DFT results

Within r2SCAN, θ-CuAl₂ with W substituted on Al sites at the (101)[010] symmetric tilt grain boundary (solute concentration at the boundary of 1 atom/0.92 nm²) (remark: not checked against measurements; a lower structure of the clean boundary exists) is found to have an E_seg at the most stable segregation site, relative to a substitutional site in bulk CuAl₂ (negative if bound) of -0.19 eV.